Calculations on P on Si's site with added H near the interface of nitrided SiO2 on the polar faces of 4H-SiC (4H-SiC (0001) Si-face/SiO2 after nitridation, interface 1, 0.7 Å into the 4H-SiC) with r2SCAN (remark: one site in one model; the same calculation in HSE06 missed its lab check) yield a position of the +2/0 charge transition level relative to the valence-band maximum of 4H-SiC of 0.55 eV.